Calculated properties

MgIrLi<sub>2</sub> (P4/mmm) / PET-MAD-S 1.6 (machine-learned potential) (remark: without LO-TO splitting) / ω<sub>max</sub>(Γ): 481 cm^-1
SrMnSb (P4/nmm), at 4.5 GPa / SevenNet-l3i5 (machine-learned potential) / shear modulus (VRH average): 18.61 GPa / VRH Young's modulus: 49.05 GPa / elastic stiffness constant C<sub>11</sub>: 73.78 GPa / elastic stiffness constant C<sub>12</sub>: 21.49 GPa / elastic stiffness constant C<sub>13</sub>: 34.43 GPa / elastic stiffness constant C<sub>33</sub>: 78.19 GPa